Computed values

Task: estimate the r2SCAN+rVV10 result for an inhibitor layer of phenylphosphonic acid (bound by PhPO3H2 → PC6H6O3* + ½ H2) on bare TiN(100) (1.78 nm² cell) (remark: this method missed its lab check on layers' densities and losses; its electronic state is in doubt).
Answer: saturation coverage, until sites run out or further molecules gain over 2.0 eV less than the first 4.5 molecules per nm²

Task: estimate the optB88-vdW//r2SCAN+rVV10 result for an inhibitor layer of butanethiol (bound by BuSH → C4H9S* + ½ H2) on 0.25 ML O(hcp)/Ru(0001) in the (2×2) phase (in-plane cell area 1.76 nm²) (remark: r2SCAN+rVV10 missed its lab check on layers' densities and losses).
Answer: saturation coverage, until sites run out or further molecules gain over 1.6 eV less than the first 5.7 molecules per nm²